{"formula": "O at the Σ5 (001) twist grain boundary in fcc Cu", "case": "interstitial, 1.56 solute atoms per nm²", "xc": "LAK + Landauer transport", "remark": "the same calculation in r2SCAN missed its lab check on pure metals' clean boundaries; may not be converged", "solute-induced increase in specific grain boundary resistance [fΩ m²]": 0.136, "resistance-area product [fΩ m²]": 0.292, "average probability of electron reflection [%]": 24.4, "Landauer–Büttiker conductance per unit area [×10¹⁵ S/m²]": 0.8347}
{"formula": "F solute at a symmetric Σ11 (332)/[1-10] tilt boundary in BCC Mo", "case": "interstitial, 4.3 solute atoms per nm²", "xc": "PBEsol + Landauer transport", "remark": "the same calculation in r2SCAN missed its lab check on pure metals' clean boundaries; may not be converged", "solute-induced increase in specific grain boundary resistance [fΩ m²]": 0.126, "resistance-area product [fΩ m²]": 1.01, "average probability of electron reflection [%]": 55.8, "Landauer–Büttiker conductance per unit area [×10¹⁵ S/m²]": 0.5511}